Computed values

At the HISS level, sulfur in place of carbon close to where SiO$_{2}$ meets the polar surfaces of the 4H polytype of SiC (in 4H-SiC at a depth of 1.2 Å from its Si-face (0001) interface with SiO$_{2}$ (no. 1), 4 Si in the site's first shell) (remark: one site in one model; the same calculation in HSE06 missed its lab check) shows a +2/0 trap level above the valence band edge of 4H-SiC of 2.98 eV. At the hybrid DFT (HSE06) level, a N_Si substituent at a Si dangling-bond site with three C back-bonds near the Al$_{2}$O$_{3}$/4H-SiC(0001) interface (distance from interface 1 0.9 Å, within 4H-SiC, (0001) Si-face in contact with Al$_{2}$O$_{3}$) (remark: one site in one model; this method missed its lab check) shows a +1/0 trap level above the valence band edge of 4H-SiC of 0.86 eV.